GaN with Si3N4 films on its polar faces, Si atom (bonded to 4 N at 1.70 to 1.89 Å; 2.8 Å from the defect's centre; 2.2 Å into the amorphous Si3N4 from the interface at the Ga face (0001) of GaN) at an N dangling bond (backed by two Si) (charge 0; spin moment 1 μB; 3.3 Å into the amorphous Si3N4 from the interface at the Ga face (0001) of GaN) in a stack by r2SCAN ΔSCF on HSE06 geometries (remark: atoms' shifts narrowly missed their lab check; one small model of the interface; the mean of any spin-split line; the frozen core made Si's shifts 12% too large in test molecules) → Si 2p chemical shift from the average binding energy in the bulk-like region of the amorphous Si3N4 in the absence of the defect 0.16 eV